When Zr_Ga-doped α-Ga$_{2}$O$_{3}$ (R-3c) at 6.25% Ga-site occupancy (2.6×10^21 cm^-3) (periodic array of neutral dopants, at the undoped r2SCAN lattice, no spin-orbit coupling) is calculated with r2SCAN (remark: not checked against measurements), the centroid of the Zr d resonance in the conduction band with respect to the VBM is 5.70 eV, the energy above the valence band edge of the bottom of the conduction-band Zr d level is 5.59 eV, the energy above the valence band edge of the top of the Zr d level in the conduction band is 5.97 eV, the fractional occupation of the Zr d level in the conduction band is 0.0 % and the Zr contribution to the Zr d-derived level in the conduction band is 72 %. When a vanadium-on-tantalum substitution in Ta$_{4}$N$_{5}$ (I4/m, tetragonal) is calculated with PBEsol on r²SCAN geometries (remark: not checked against measurements), the defect formation energy of dissolved V, chemical potentials fixed by bulk V and bulk Ta is 0.41 eV. When a complex of a calcium-on-gallium substitution and a phosphorus-on-nitrogen substitution in wurtzite GaN (P6$_{3}$mc, hexagonal) (net spin 1 μB at charge 0 and 0 μB at charge -1) is calculated with HISS (remark: the pair isn't bound at some charges; from an extrapolated curve; such barriers missed their lab check, and real ones can be far lower), the hole capture barrier E$_{b}$ (classical, CCD, initial charge state q = -1) is 0.40 eV. When an N atom (bonded to 1 Si at 1.78 Å and 3 Ga at 1.88 to 1.96 Å; 1.9 Å from the defect's centre; 0.9 Å into the GaN from the interface) at a Ga dangling bond (backed by three N) (charge +1; 1.0 Å into the GaN from the interface) in a stack of SiO$_{2}$ on (1$\bar{1}$00)-oriented GaN is calculated with HSE06 ΔSCF (remark: atoms' shifts narrowly missed their lab check; one small model of the interface), the ΔBE(N 1s) vs. the interior average of defect-free GaN is 1.08 eV. We ran rev-vdW-DF2 on SiH3N(CH3)2 adsorbed on Si-terminated CoSi2(111) precovered with 3.6 CO per nm² (1.12 nm² cell) (remark: this method missed its lab check on clean surfaces) and found that its E$_{ad}$ (negative = bound) is -1.00 eV and its change in E$_{ads}$ with respect to the pristine surface (positive = less strongly bound) is 0.01 eV. When a complex of a nitrogen-on-oxygen substitution and the hydrogen interstitial in beta-Ga$_{2}$O$_{3}$ (on the O site with 3 Ga neighbours at a mean 1.87 Å, net spin 1 μB at charge +1 and 0 μB at charge 0, in a metastable form at charge +1) is calculated with HSE06 + one-dimensional multiphonon theory (remark: one charge is never the lowest (negative U); the host also self-traps holes; from an extrapolated curve; other routes probably dominate; such values missed their lab check badly, and real capture can be far faster), the direct non-radiative multiphonon capture cross-section for holes at 300 K, defect initially in charge state 0 is 7e-18 cm², the direct non-radiative multiphonon capture cross-section for holes at 150 K, defect initially in charge state 0 is 1.6e-18 cm², the direct non-radiative multiphonon capture cross-section for holes at 450 K, defect initially in charge state 0 is 1.6e-17 cm², the direct multiphonon hole capture coefficient at 300 K for the defect in charge state 0 is 4.2e-11 cm³/s and the activation energy of the hole capture cross section near 300 K for charge state 0 is 0.06 eV. When a surface Zn atom (bonded to 3 O, and to Cl of the adsorbate; 1.3 Å below the adsorbate-free surface's top heavy atom; one of 2 alike) beside reacted TaCl5 (split into Cl4Ta (on O and Zn) and Cl (on Zn)) on hydroxyl-covered wurtzite-type ZnO(0001) bearing 5.6 bridge-bonded OH groups per square nanometer (coverage 0.92 per nm²) is calculated with HSE06 ΔSCF on r²SCAN+rVV10 geometries (remark: its lab check passed, but had no case like this; the slab has an unscreened polarization field; the slab's own field lowers the top's lines by roughly 0.2 eV against the substrate's; other products may be lower), the ΔE$_{B}$(Zn 2p3/2) relative to the substrate line is 0.31 eV. We ran CCSD(T) with measured sublimation enthalpies on the reaction 3 WOF4(g) + 3/2 (CH3)2NNH2(g) → W(s) + 2 WF6(g) + 3 CO(g) + 6 H2(g) + 3/2 N2(g) and found that its reaction enthalpy at 298 K is 3.70 eV. When the reaction HI* → H* + I* on Ru(0001) precovered with 1.3 dmpd per nm² (1.59 nm² cell, dmpd: 2,4-dimethylpentadienyl) is calculated with harmonic transition-state theory on optB88-vdW//rev-vdW-DF2 (remark: the same calculation in rev-vdW-DF2 missed its lab check on clean surfaces' barriers; the saddle is mainly another motion than the bond's breaking), the log10 of the reverse rate constant in s⁻¹ at 300 °C, per site at unit coverages is -7.6. When a Ga atom (neighbours O at 1.84, 1.84 and 1.87 Å; nearest metal Ga at 2.69 Å; 3.18 Å from the defect) with the most spin in its sphere at an O vacancy holding one H (charge 0; as H on metal; the missing O was bonded to 3 Ga; nearest metals Ga at 1.5 Å, Ga at 2.9 Å, Ga at 3.1 Å, Ga at 3.2 Å and Ga at 3.3 Å) in amorphous Ga-Zn oxide (Ga:Zn = 5:1) is calculated with r2SCAN (remark: not checked against measurements; a learned potential made the glass; this method's Ga and In couplings were 30 to 70% too small in two measured radicals; the isotropic part lacks core polarization; this form is never the stable one in HSE06), the Ga-69 isotropic HFCC is 1629 MHz, the gallium-69 principal hyperfine value of least magnitude is 1558 MHz, the ⁶⁹Ga hyperfine coupling A$_{yy}$ (intermediate-magnitude principal value) is 1564 MHz and the ⁶⁹Ga hyperfine coupling A$_{zz}$ (largest-magnitude principal value) is 1765 MHz. We ran harmonic transition-state theory on RPBE//rev-vdW-DF2 on SiBr$_{3}$N(CH$_{3}$)$_{2}$(ads) → N(CH$_{3}$)$_{2}$(ads) + SiBr$_{3}$(ads) on ZrSi$_{2}$(021) (Si termination, axis order c < a < b) (remark: only an estimate, as no saddle converged) and found that its log10 of the reverse rate constant in s⁻¹ at 300 °C, per site at unit coverages is -8.6 and its log₁₀ of the surface reaction probability per collision from the gas phase at 300 °C is -22.7. When GaMe3 adsorbed on amorphous Ta2O5 with 4.7 OH per nm² (coverage 0.79 per nm², intact) is calculated with rev-vdW-DF2//r²SCAN+rVV10 (remark: not checked against measurements; one small patch, and a learned potential made the glass; the surface is metastable, as it has a lower form), the energy of adsorption, negative when adsorption is favorable is -0.93 eV. When an O vacancy holding one H (charge 0; as H on metal; the missing O was bonded to 4 Ga; nearest metals Ga at 1.9 Å, Ga at 2.1 Å, Ga at 2.5 Å, Ga at 2.5 Å and Ga at 2.6 Å) in amorphous In-Ga mixed oxide with a molar In-to-Ga ratio of 1:5 is calculated with HSE06 on r²SCAN geometries (remark: not checked against measurements; a learned potential made the glass; it may ionize in a larger cell; this form is never the stable one in HSE06), the second-moment width √M$_{2}$ of the full In, Ga and H ESR hyperfine envelope is 106.0 mT, the second-moment width √M$_{2}$ of the full In, Ga and H ESR hyperfine envelope omitting the nucleus with the largest share of M$_{2}$ is 20.8 mT and the effective fraction of the ~180-atom cell over which the spin is delocalised (participation ratio) is 0.025. When Bi on Al's site in alpha-Al2O3 (R-3c) (charge +2, no free-carrier scattering, 1e20 defects/cm³, averaged over directions) is calculated with HSE06 (partly with r²SCAN force constants) + T-matrix and Boltzmann transport (remark: the same calculation in r2SCAN missed its lab check on dopants that give free carriers; the defect's scattering is probably a little low; may not be converged in the phonon mesh), the k$_{L}$ (T = 300 K, boundary scattering length 20 nm) is 10.1 W m⁻¹ K⁻¹, the k$_{L}$ (T = 300 K, boundary scattering length 100 nm) is 14.7 W m⁻¹ K⁻¹ and the k$_{L}$ (T = 300 K, boundary scattering length 1000 nm) is 19.8 W m⁻¹ K⁻¹. We ran r²SCAN+rVV10 on a 2-atom Sn cluster on bare TiC(100) (lowest flat-lying form) and found that its smallest Sn-Sn separation within the cluster is 2.90 Å, its shortest adsorbate–C(surface) distance is 2.23 Å, its Bader net charge on the supported cluster (positive = electron-deficient) is 0.29 e, its m$_{s}$ of the cluster (Hirshfeld, net) is 0.0 μB and its cluster–support adhesion energy, E$_{adh}$ (gas-phase cluster fixed in the adsorbed geometry as reference, positive for binding) is 4.58 eV. When the gas-phase ligand exchange Rh(EtCp)(cod) + Al(CH3)3 → Rh(CH3)(cod) + Al(EtCp)(CH3)2 (cod: 1,5-cyclooctadiene) is calculated with transition-state theory with Eckart tunneling on PBE0-D3(BJ)//ωB97X-D3(BJ) (remark: not checked against measurements), the log10(k$_{∞}$/cm³ molecule⁻¹ s⁻¹) at 100 °C is -29.4, the log10(k$_{∞}$/cm³ molecule⁻¹ s⁻¹) at 200 °C is -25.1, the log10(k$_{∞}$/cm³ molecule⁻¹ s⁻¹) at 300 °C is -23.1 and the log10(k$_{∞}$/cm³ molecule⁻¹ s⁻¹) at 400 °C is -21.9.